First-principles data

ZnS (001) with a Ni₂Si overlayer by r2SCAN meta-GGA → interfacial energy 1.47 J m-2
Pt on AlP(001) by r2SCAN meta-GGA → interfacial energy -1.91 J m-2
ZnTe (001) with a Sb overlayer by r2SCAN meta-GGA → interfacial energy 0.639 J m-2
Ga₂AsSb (001) with a NiGe overlayer by r2SCAN meta-GGA → interfacial energy 0.978 J m-2
Sb on CdSe(10-10) by r2SCAN meta-GGA → interfacial energy 0.239 J m-2
InAs (110) with an IrO₂ overlayer by r2SCAN meta-GGA → interfacial energy -1.39 J m-2
GaP (100) with an ErSi overlayer by r2SCAN meta-GGA → interfacial energy -0.157 J m-2
ZnS (110) with a Ru overlayer by r2SCAN meta-GGA → interfacial energy 1.86 J m-2
Cd₂SeTe (001) with a Ba overlayer by r2SCAN meta-GGA → interfacial energy -4.68 J m-2
SiGe (110) with an YSi overlayer by r2SCAN meta-GGA → interfacial energy 0.707 J m-2
ZnS (001) with a NiAs overlayer by r2SCAN meta-GGA → interfacial energy 1.08 J m-2
AlAs (001) with a Lu overlayer by r2SCAN meta-GGA → interfacial energy -2.26 J m-2
GaP (100) with a Pt overlayer by r2SCAN meta-GGA → interfacial energy -0.672 J m-2
ZrC on InAs(001) by r2SCAN meta-GGA → interfacial energy 0.445 J m-2
Ge (100) with a Be overlayer by r2SCAN meta-GGA → interfacial energy 1.57 J m-2
Ga₂AsSb (110) with a Nb overlayer by r2SCAN meta-GGA → interfacial energy 0.353 J m-2